First-principles data

formula, symmetry, system, theory, density of states within about 0.4 eV of the Fermi level [states/eV per atom]
Sc4Ru3Ga, R-3m, "neutral V_Sc defect (next to 1 Ga, 7 Ru and 6 Sc), supercell size: 32 atoms", HSE06, 0.407